Simulation summary

When an ordered Mg0.5Zn0.5S(001) slab [Pnma] (13.7 Å thick film) is calculated with PET-OMat-S (machine-learned potential), the surface energy is 0.43 J/m².
When the (101) surface of Mg4NbRh5 [P4/mmm] (12.2 Å film) is calculated with OFR2 (remark: doubtful: it includes the strain energy of another functional's geometry), the surface energy is 2.03 J/m².
When RbK3Cd2Sn2 [Pm] is calculated with DFT-LDA, the computed gap between filled and empty levels is 0.023 eV.
When the (100) surface of Ag5Cu2 [C2/m] (9.5 Å film) is calculated with GGA-PBEsol, the density of states within about 0.2 eV of the Fermi level is 0.300 states/eV per atom.
We ran r²SCAN on Au3Ag2In [P2/m] and found that its volume is 18.1 Å³ per atom.
We ran r²SCAN on neutral interstitial scandium (Sc_i) in Mg2ScSbO6 [R3] (40-site supercell) and found that its computed widest gap near the Fermi level is 2.178 eV and its computed gap between filled and empty levels is 0.000 eV.
When a Ti2Pd2In(100) slab [P4/mbm] (14.7 Å thick film) is calculated with DFT-LDA, the work function is 3.83 eV.
When an ordered Sn0.25Si0.25Ge0.5(010) slab [Pmc21] (7.1 Å thick hydrogen-passivated film) is calculated with optB86b-vdW, the ionization potential is 4.46 eV.
We ran GGA-PBEsol on RhNi2Al3 [P4/mmm] and found that its energy of formation is -0.80 eV per atom.
When SrLaTeSe [R3m] is calculated with PET-OMat-S (machine-learned potential), the energy of formation is -1.80 eV per atom.
When a BaMnFeP2(100) slab [I-4m2] (5.7 Å thick film) is calculated with GGA-PBEsol, the net moment is 0.78 μB per atom.
We ran BEEF-vdW on TiMnSb [Pnma] (remark: doubtful: it includes the strain energy of another functional's geometry) and found that its energy of formation is -0.25 eV per atom.
When a titanium(IV) oxide(001) slab [Pnma] (4.5 Å thick film) is calculated with r²SCAN, the electron affinity is 4.10 eV. Experiment gives TiO2 (rutile, P42/mnm) an electron affinity of 4 eV (single crystal, vacuum-reduced n-type, derived using Au work function 4.9 eV, Au Schottky barrier height).
We ran optPBE-vdW on a germanium-for-antimony substitution (Ge_Sb) (site 1 of 3) in Ga7As4Sb3 [P1] (sublattice concentration 1/6) (remark: doubtful: it includes the strain energy of another functional's geometry) and found that its substitution energy is 0.41 eV.
We ran PBE0-1/3 on a neutral iron monovacancy (V_Fe) in iron diindium tetrasulfide [I-42m] (35-site supercell) and found that its net spin moment of the cell is 18 μB and its largest spin moment on one atom is 3.763 μB.
When a SrOs2O6(10-11) slab [P-31m] (10.2 Å thick film) is calculated with HISS+SOC, the computed band gap is 0.31 eV.
When an Ag4Zn(110) slab [C2/m] (10.2 Å thick film) is calculated with HSE, the density of states within about 0.2 eV of the Fermi level is 0.271 states/eV per atom.
We ran mTASK on Fr2AgBiCl6 [Fm-3m] and found that its computed widest gap near the Fermi level is 2.939 eV and its computed gap between filled and empty levels is 2.939 eV.
When a Hf2Ti3Ge4(100) slab [P21/c] (12.9 Å thick film) is calculated with EV93, the work function is 4.34 eV.
When neutral interstitial hydrogen (H_i) in Ru6Pt [C2/m] (35-site supercell) is calculated with GGA-PBEsol, the density of states within about 0.4 eV of the Fermi level is 0.969 states/eV per atom.
We ran GGA-PBEsol on a MnFeB3(001) slab [Cmcm] (5.9 Å thick film) and found that its density of states within about 0.2 eV of the Fermi level is 0.562 states/eV per atom, its spin polarisation near the Fermi level is -25.52 % and its largest spin moment on one atom is 2.220 μB.
We ran GGA-PBEsol on CsPrCdSe3 [Cmcm] and found that its net moment is 0.33 μB per atom.
When an Al2GeS(110) slab [I-42d] (3.9 Å thick film) is calculated with r²SCAN, the ionization potential is 5.35 eV.
When TaWS2Te2 [P3m1] is calculated with OFR2 (remark: doubtful: the average over energy may be far from the value at the Fermi level itself, and can even change the other way), the density of states within about 0.4 eV of the Fermi level is 0.490 states/eV per atom.
When Y2NiPdAs2 [Pmc21] is calculated with SevenNet-l3i5 (machine-learned potential), the elastic Debye temperature is 278.1 K.
When Sn3SiSeO7 [C2] is calculated with SCAN+rVV10 (remark: doubtful: it includes the strain energy of another functional's geometry), the energy of formation is -1.60 eV per atom.
We ran PET-MAD-S 1.6 (machine-learned potential) on a neutral gallium-on-zinc antisite defect (Ga_Zn) (site 2 of 2) in Zn3GaO4 [I-42m] (32 atoms per supercell, pure elements as reference) and found that its defect formation energy is 1.01 eV.
We ran PET-OMAD-S (machine-learned potential) on neutral interstitial hydrogen (H_i) in GeSi5 [C222] (48-atom supercell, Si-rich conditions) and found that its defect formation energy is 1.19 eV.
We ran HSE on an iridium-for-cobalt substitution (Ir_Co) in La3CoSn [Pm-3m] (sublattice concentration 1/8) (remark: doubtful) and found that its substitution energy is -1.66 eV.
We ran DD-PBE0 on Nb substituting for Sc in delafossite ScCuO2 [R-3m] (1 in 7) (remark: doubtful) and found that its net spin moment of the cell is 2 μB and its largest spin moment on one atom is 1.331 μB.
When RhPt2Ni5 [I4/mmm] is calculated with GGA-PBEsol, the energy of formation is -0.03 eV per atom.
When Ag2CdGeS2Se2 [Fmm2] is calculated with GGA-PBEsol, the volume is 23.9 Å³ per atom.